Computed values

Task: estimate the SCAN result for BaNiO6SbSr (F-43m, No. 216) (ε_biax = +2% in the (001) plane).
Answer: average DOS within approximately ±0.2 eV of the Fermi level 0.172 states/eV per atom

Q: What does DFT-PBEsol give for Ge7Y3 (Cmmm, No. 65) (+3.6% biaxial strain parallel to (001), zero out-of-plane strain)?
A: The average DOS within approximately ±0.2 eV of the Fermi level is 0.412 states/eV per atom, the strain energy is 27.17 meV/atom and the mean in-plane stress (negative in compression) is 5.688 GPa.

Q: What does TASK give for As2La4SSe2 (C2/m, No. 12)?
A: The average DOS within approximately ±0.2 eV of the Fermi level is 0.164 states/eV per atom.

Q: What does DFT (LDA) give for TaMoNiAl (F-43m) (+1.5% uniaxial strain along [001])?
A: The average DOS within approximately ±0.2 eV of the Fermi level is 0.528 states/eV per atom and the average Fermi velocity is 2.316 10⁵ m/s.